DFT results

## TiTa2Nb3N6 (P3m1)
PET-OMat-S (machine-learned potential) results
lowest optical phonon frequency at Γ (imaginary shown as negative): 70.33 cm^-1